Computed values

With LAK ΔSCF on r²SCAN geometries, we obtain for a Zn atom (neighbours O at 1.82, 1.84 and 2.01 Å; nearest metal Zn at 2.90 Å; 2.44 Å from the defect) at an O vacancy (charge +2; the missing O was bonded to 2 Ga and 2 Zn; nearest metals Zn at 2.1 Å, Ga at 2.3 Å, Ga at 2.4 Å, Zn at 2.4 Å and Ga at 2.9 Å) in amorphous InGaZnO4 of low density (5.53 g/cm³) (remark: not checked against measurements; a learned potential made the glass; without the cell's charged background, about 0.2 eV higher per unit of positive charge) a Zn 2p core-level binding energy shift relative to the Zn average in the defect-free film of 0.65 eV.